Computed values

LiAsSe2 (space group Cc), Ge on As's site | HSE06 | E(0/+) - E_VBM: 0.48 eV | E_CBM - E(0/+): 0.80 eV | E(−/0) - E_VBM: 0.65 eV | E_CBM - E(−/0): 0.63 eV
bixbyite indium sesquioxide, In-site Al neighboring In-site Zn | PBE0 (remark: the host may rearrange around Al_In–Zn_In(+1)) | E(0/+) - E_VBM: 1.03 eV
cubic Laves phase UMn2, (100)-oriented surface, outermost layer a half layer of Mn, subsurface U | r²SCAN | azimuthally averaged tensile surface stress: 0.5 N/m
La2ZnPdO6 (space group No. 14), La antisite on the Zn site, assuming phase equilibrium with the bulk decomposition products | r²SCAN with HSE06 band edges (remark: further charges may be stable) | defect formation enthalpy with the Fermi energy at midgap: 2.03 eV
Al2HfO5 (space group No. 63), vacant O site, on the 8f position with (x, y, z) = (0, 0.31, 0.56) | DD-RSH-CAM (remark: further charges may be stable) | E(0/2+) - E_VBM: 6.57 eV | E_CBM - E(0/2+): 1.98 eV
HgCd3S4 (space group P-43m), N on S's site | r²SCAN+rVV10 with HSE06 band edges (remark: further charges may be stable) | E(2+/3+) - E_VBM: 0.15 eV | E_CBM - E(2+/3+): 1.51 eV | E(−/2+) - E_VBM: 0.42 eV | E_CBM - E(−/2+): 1.24 eV
Ba4Y2Fe2O11 (space group Pmc21), (010) surface, ending in O over 2 O | r²SCAN+U | azimuthally averaged tensile surface stress: 0.6 N/m
GdYO3 (space group No. 62), (012)-oriented surface, outermost layer YO, subsurface O | r²SCAN | position of filled surface states above the valence band edge: 0.78 eV | energy separation of unfilled surface states below the conduction-band bottom: 1.70 eV | azimuthally averaged tensile surface stress: 0.1 N/m